DFT results

When the gas-phase reaction In(acac) + H2O → In(OH) + Hacac (acac: acetylacetonato) is calculated with ωB97M-V//PBE0-D3(BJ) (remark: not checked against measurements), the heat of reaction at 298 K (ΔH, negative if exothermic) is 72.9 kJ/mol, the reaction Gibbs free energy at 298 K and 1 bar is 65 kJ/mol, the reaction Gibbs free energy at 500 K and 1 bar is 58 kJ/mol and the reaction Gibbs free energy at 700 K and 1 bar is 52 kJ/mol.
When the gas-phase reaction Ru(allyl)2(CO)2 + H2 → Ru(allyl)H(CO)2 + propene is calculated with ωB97M-V//PBE0-D3(BJ) (remark: not checked against measurements), the heat of reaction at 298 K (ΔH, negative if exothermic) is 24.8 kJ/mol, the reaction Gibbs free energy at 298 K and 1 bar is 1 kJ/mol, the reaction Gibbs free energy at 500 K and 1 bar is -15 kJ/mol and the reaction Gibbs free energy at 700 K and 1 bar is -29 kJ/mol.
When the gas-phase reaction GaCl2(StBu) → GaCl2(SH) + Me2C=CH2 is calculated with ωB97M(2)//PBE0-D3(BJ) (remark: not checked against measurements), the heat of reaction at 298 K (ΔH, negative if exothermic) is 80.1 kJ/mol.
We ran r2SCAN+rVV10//PBE0-D3(BJ) on the gas-phase reaction SiCl2(CH3)2 → SiCl2CH3 + CH3 (remark: not checked against measurements) and found that its ΔH$_{rxn}$ at 298 K is 360.9 kJ/mol.
We ran r2SCAN-D4//ωB97X-D3(BJ) (ωB97X-V for some structures) on the gas-phase oxidative addition Ru(cymene) + NH3 → RuH(cymene)(NH2) (cymene: p-cymene) (remark: the same calculation in ωB97M-V missed its lab check on transition metals' reaction enthalpies) and found that its heat of reaction ΔH at 298 K is -205.0 kJ/mol.
When the gas-phase reaction TiCpCl3 → TiCpCl2 + Cl is calculated with rev-vdW-DF2//PBE0-D3(BJ) (remark: not checked against measurements), the ΔH$_{rxn}$ at 298 K is 388.9 kJ/mol.
When the gas-phase reaction Al(C$_2$H$_5$)$_3$ + HCl → Al(C$_2$H$_5$)$_2$Cl + C$_2$H$_6$ is calculated with r2SCAN-D4//ωB97X-D3(BJ), the heat of reaction ΔH at 298 K is -188.3 kJ/mol.
When the gas-phase reaction CH3C(CH2)OH → CH2C(CH2)OH + H is calculated with ωB97M(2)//PBE0-D3(BJ) (remark: not checked against measurements), the ΔH$_{rxn}$ at 298 K is 381.2 kJ/mol.
We ran PBE0-D3(BJ) on the gas-phase reaction Ge(OEt)2 → GeH(OEt) + MeCHO (remark: not checked against measurements) and found that its heat of reaction at 298 K (ΔH, negative if exothermic) is 172.3 kJ/mol and its ΔS of reaction at T = 298 K and p = 1 bar is 175 J/(mol K).
When the gas-phase reaction Ir(acac)(cod) → Ir(acac) + cod (acac: acetylacetonate, cod: 1,5-cyclooctadiene) is calculated with rev-vdW-DF2//PBE0-D3(BJ) (remark: not checked against measurements), the ΔH$_{rxn}$ at 298 K is 469.0 kJ/mol.
We ran PBE0-D3(BJ)//ωB97X-D3(BJ) on the ligand-exchange pathway from MoOCl$_3$ + AlH$_3$ to MoH(O)Cl$_2$ + AlH$_2$Cl in the gas phase (remark: not checked against measurements) and found that its heat of reaction ΔH at 298 K is -72.9 kJ/mol.
When the gas-phase reaction MoOBr2 → MoBr2 + O is calculated with PBE0-D3(BJ) (remark: not checked against measurements), the ΔH$_{rxn}$ at 298 K is 624.4 kJ/mol and the molar reaction entropy at 298 K, 1 bar is 139 J/(mol K).